The (10-10) facet of hexagonal CoAl6Ge2 (P-62m) (no spin) was studied in r2SCAN+rVV10, where its surface energy equals 0.95 J/m2.

The (10-13) surface of 2H-CdI2 (P-3m1) was studied in r2SCAN+rVV10, where its surface energy equals 0.21 J/m2.

The (0001) facet of hexagonal WRu3 (P63/mmc) was studied in DFT-r2SCAN, where its surface energy equals 2.58 J/m2.

Within r2SCAN+rVV10, the (100) surface of Bi2OS2 (C2/m) is found to have a surface energy of 0.25 J/m2.

The (20-1) facet of monoclinic CuMg2InSe4 (Cm) was studied in DFT-r2SCAN, where its surface energy equals 0.44 J/m2.

Within r2SCAN+rVV10, the (010) facet of monoclinic BiTeS3 (P21/m) (remark: perhaps lowered by a distortion) is found to have a surface energy of 0.10 J/m2.

Within r2SCAN+rVV10, the (230) facet of orthorhombic ordered Mg0.75Cd0.25Se (Pmn21) is found to have a surface energy of 0.56 J/m2.

The (001) facet of orthorhombic Nb3Pd (Cmmm) was studied in DFT-r2SCAN, where its surface energy equals 1.88 J/m2.